When Au₃Ag₄ in Immm, No. 71 is calculated with SOGGA, the V/N is 16.5 Å^3/atom.

We ran DFT (PBEsol) on ZrTi₃Si₄ in Pm, No. 6 and found that its V/N is 15.3 Å^3/atom.

We ran DFT (PBEsol) on CrB-type ScSi in Cmcm, No. 63 (at 7.5 GPa) and found that its V/N is 16.6 Å^3/atom.

When Rb₂CdF₂I₂ in I4/mmm, No. 139 is calculated with SevenNet-0 (machine-learned potential), the V/N is 31.1 Å^3/atom.

When L12 Ni₃Co is calculated with DFT (r2SCAN), the V/N is 10.6 Å^3/atom.

We ran WC on TlLaSTe in R3m, No. 160 and found that its V/N is 32.1 Å^3/atom.

When InGa₃P₃Sb in P3m1, No. 156 is calculated with DFT (PBEsol), the V/N is 23.4 Å^3/atom.

We ran PET-OMat-S (machine-learned potential) on Cd₃HgTe₄ in P4̄3m, No. 215 and found that its V/N is 36.5 Å^3/atom.